Simulation summary

[DFT-r2SCAN] NbO10Zr4 (space group Immm): density of states within about 0.4 eV of the Fermi level = 0.320 states/eV per atom
[GFN1-xTB (tight binding)] SiGe (space group P3m1), +1.6% biaxial strain in the (0001) plane: calculated smallest direct gap = 0.319 eV
[DFT-PBEsol] CoFe2Pd (space group P4/mmm): density = 9.530 g/cm³, mean distance to the nearest neighbour = 2.562 Å, lattice constant a = 3.680 Å, lattice constant c = 3.565 Å, mean distance from the Pd site to its 12 nearest neighbours = 2.575 Å
[PET-OMat-S (machine-learned potential)] Al3As2N (space group Imm2): volume = 18 Å³ per atom
[DFT-PBE] BaBi2Mg2 (space group P-3m1), +3% biaxial strain parallel to (0001), zero out-of-plane strain (remark: without LO-TO splitting): highest zone-center phonon frequency = 211 cm⁻¹
[DFT-PBE] CoCu2Ti (space group Pmmm), uniaxial [100] strain of -0.75%: volume = 12 Å³ per atom
[DFT-PBEsol] Cd5STe4 (space group R3m), uniaxial [11-20] strain of +1.6%: volume = 32 Å³ per atom
[DFT-PBEsol] Ta2O5 (space group Pmmn): formation energy = -2.9 eV per atom [experiment: Ta2O5 (phase not stated): formation enthalpy = -489 kcal/mol (298 K)]
[PET-MAD-S 1.6 (machine-learned potential)] Cd2HgS2Se (space group P3m1): volume = 27 Å³ per atom
[DFT-PBEsol] NbO6Zr2 (space group I4/mmm), +3.6% biaxial strain parallel to (110): strain normal to the (110) plane = -1.657 %
[DFT-PBEsol] ScSbS3, sheet: calculated band gap = 1.7 eV
[DFT-PBEsol] Sc2InAlO6 (space group R3), on the lattice of Sc2GaAlO6 (remark: doubtful): hole mass (harmonic mean over directions) = 2.540 m_e
[Tersoff (force field)] SC16 gallium arsenide (space group Pa-3), at p = 2 GPa (remark: doubtful: the result may have an error that comes from the set-up or the analysis): lowest optical phonon at the zone centre (negative if imaginary) = 72.52 cm⁻¹
[PET-MAD-S 1.6 (machine-learned potential)] BInP2 (space group P-4m2): shear modulus (Hill average) = 58.02 GPa, Young's modulus (Hill average) = 146.3 GPa, elastic constant C11 = 175.9 GPa, elastic constant C12 = 45.43 GPa, elastic constant C13 = 69.35 GPa, elastic constant C33 = 205.0 GPa
[DFT-PBEsol] Si7Sn (space group R3), at the lattice parameters of GeSi7: density of states within about 0.2 eV of the Fermi level = 0.146 states/eV per atom
[PBE+D3(BJ)] Al5AsPSb3 (space group R3m): volume = 26 Å³ per atom
[GFN1-xTB (tight binding)] Si3Sn5 (space group P3m1), -0.75% biaxial strain parallel to (0001): volume = 29 Å³ per atom
[DFT-PBE] chromium diselenide (CrSe2), 2D slab, uniaxially strained in-plane by +1%, normal to a shortest lattice vector: net magnetic moment = 0.7 μB per atom
[DFT-r2SCAN] HfMo2N5Si2 (space group R3m) (remark: doubtful: it includes the strain energy of another functional's geometry): formation energy = -0.6 eV per atom
[PET-OMat-S (machine-learned potential)] nickel selenide (NiSe) (space group P4/nmm) (remark: doubtful: it includes the strain energy of another functional's geometry): formation energy = -0.2 eV per atom [experiment: NiSe (phase not stated): formation enthalpy = -0.319 eV/atom (precipitated)]
[GW (G0W0 from PBEsol)] CuPt-ordered AlAs2Ga: calculated band gap = 0.6 eV
[PET-MAD-S 1.6 (machine-learned potential)] Al6P2As3Sb (space group Cm): lowest optical phonon at the zone centre (negative if imaginary) = 78.22 cm⁻¹
[DFT-PBEsol] cubic LaAlO3 (space group Pm-3m), +1.6% biaxial strain in the (001) plane (remark: without LO-TO splitting): highest zone-center phonon frequency = 715 cm⁻¹
[DFT-PBE] CoSn3 (space group P42/mnm): formation energy = 0.1 eV per atom
[PBE+D4] copper(I) telluride (Cu2Te) (space group Fm-3m): volume = 19 Å³ per atom
[PBE+U] ZnMnO3 (space group R-3): formation energy = -1.8 eV per atom
[DFT-PBEsol] CdBiS2Cl (space group Pnma), -1% biaxial strain in the (100) plane: longest distance from Cl to its first shell of neighbours = 2.664 Å, strain normal to the (100) plane = 1.173 %
[DFT-PBE] HfTiN (space group Pmn21), +3.6% uniaxial strain along [010]: lattice constant a = 3.128 Å, lattice constant b = 5.394 Å, lattice constant c = 5.016 Å, density = 9.434 g/cm³, mean distance to the nearest neighbour = 2.142 Å, shortest distance from Hf to its first shell of neighbours = 2.229 Å
[PET-OMat-S (machine-learned potential)] Sr2MnVO6 (space group P4/mmm): volume = 12 Å³ per atom
[PBE+D3(BJ)] MoSe4W (space group P-6m2), uniaxial [0001] strain of -0.75%: energy relative to the unstrained cell = 0.287 meV/atom, uniaxial stress, positive in tension = -0.523 GPa
[PBE+D3(BJ)] AgCl5Li4 (space group R-3m): calculated smallest direct gap = 3.345 eV
[DFT-PBE] Si3Sn2 (space group Imm2), at the lattice parameters of Ge2Si3: density of states within about 0.2 eV of the Fermi level = 0.090 states/eV per atom